Computed values

We ran r2SCAN meta-GGA on Mg₃Sr₂Ba (space group P4/mmm) and found that its shear modulus is 11.8 GPa, its Young's modulus is 29.3 GPa, its Poisson ratio is 0.24, its density is 2.77 g/cm³, its hydrostatic bulk modulus is 19.2 GPa and its universal anisotropy index is 2.0.